intermetallic HfPtAl5 in P4/mmm by r2SCAN meta-GGA → Re εr at 633 nm wavelength -2.1, absorptive part ε2 of the complex permittivity for 633 nm light 20
AuCuSe2Te2 in P2/c by r2SCAN meta-GGA → Re εr at 633 nm wavelength 3.6, absorptive part ε2 of the complex permittivity for 633 nm light 18